- amorphous Si3N4 with 4.3 NH2 and 4.3 NH per nm², HfCl4 adsorbed on a full inhibitor layer of methanesulfonic acid (bound by MeSO3H + NH2* → CH3SO3* + NH3; 3.4 per nm²), less one molecule per cell,, 1.16 nm² cell, gas at 10 Pa: transition-state theory on optB88-vdW//r2SCAN+rVV10 (remark: not checked against measurements; a better pose may have been missed; one patch of a glass that a learned potential made; the slab has a lower form; with estimated vibrations) log10(equilibrium coverage) of the molecularly adsorbed species at 250 °C, as a fraction of sites and with reactions neglected -1.7